Calculated properties

DFT-PBEsol predicts that rhombohedral BaAl2SnO6 in R-3 (lattice fixed to that of BaAl2PbO6) has an electron band mass of 0.40 m_e.

DFT-r2SCAN predicts that SrZrTeO6 in P312 has an electron band mass of 0.58 m_e.

r2SCAN+rVV10 gives monoclinic CaSnCl4 in C2/m an electron band mass of 0.86 m_e.

SCAN predicts that trigonal CdZn2Se2Te in P3m1 (remark: doubtful: the gap is so narrow that the bands may be inverted) has an electron band mass of 0.08 m_e.

DFT-r2SCAN gives trigonal KMgIrCl6 in P312 (lattice fixed to that of RbMgIrCl6) (remark: doubtful) an electron band mass of 5.93 m_e.

DFT (LDA) gives LiTiRhGe in F-43m (on the lattice of LiHfRhGe) an electron band mass of 0.81 m_e.

DFT-r2SCAN predicts that beta-magnesium molybdate (under uniaxial strain of +1.5% in the [100] direction) has an electron band mass of 3.32 m_e.

EV93 gives scheelite-type lutetium orthovanadate in I41/a an electron band mass of 2.29 m_e.

DFT-HSE06 predicts that rhombohedral HfTiNi2Si2 in R3m (-1.5% equibiaxial strain in (0001)) has an electron band mass of 0.57 m_e.

DFT-PBEsol predicts that tetragonal Li4OBr2 in I4/mmm has an electron band mass of 0.42 m_e.

DFT (LDA) predicts that triclinic C2H7N3O2 in P-1 has an electron band mass of 2.98 m_e.

DFT-r2SCAN predicts that tetragonal ordered Hf0.5Ti0.5O2 in P-421m (-0.5% equibiaxial strain in (001)) (remark: doubtful) has an electron band mass of 4.44 m_e.

r2SCAN+D3(BJ)-ATM gives CH3F2NOS in P-1 (at 0.5 GPa) an electron band mass of 1.07 m_e.

BEEF-vdW predicts that B-Ta2O5 in C2/c (remark: doubtful) has an electron band mass of 2.10 m_e.

HSE06+D3 predicts that orthorhombic titanium dichloride in Fmm2 (+0.5% equibiaxial strain in (010)) (remark: doubtful) has an electron band mass of 1.03 m_e.

HSE06+D3 gives triclinic HfZr2S5Te in P1 (-2% equibiaxial strain in (001)) (remark: doubtful) an electron band mass of 0.51 m_e.

DFT-r2SCAN predicts that HfZrGe2O8 in P-42m has an electron band mass of 0.29 m_e.

DFT-r2SCAN predicts that rhombohedral CsKInBi in R3m (pressure: 1 GPa) has an electron band mass of 0.41 m_e.

rev-vdW-DF2 predicts that monoclinic antimony trioxide in P21/m has an electron band mass of 1.23 m_e.

r2SCAN+rVV10 predicts that triclinic C3H6N10O3 in P1 (remark: doubtful) has an electron band mass of 6.00 m_e.

MS-B86bl predicts that cubic K2MgPbI6 in Fm-3m has an electron band mass of 0.27 m_e.

SCAN gives a 2D sheet of InGa2TeSe2 (+3% in-plane uniaxial strain perpendicular to the shortest lattice vector, other dimensions fixed) an electron band mass of 0.16 m_e.

DFT-PBEsol predicts that cubic zinc telluride in F-43m has an electron band mass of 0.08 m_e. In the lab, ZnTe (F-43m) shows an electron mass of 0.122 m_e (cubic).

GLLB-SC predicts that beta-CuCNS in R3m (under uniaxial strain of -0.8% in the [11-20] direction) (remark: doubtful) has an electron band mass of 1.68 m_e.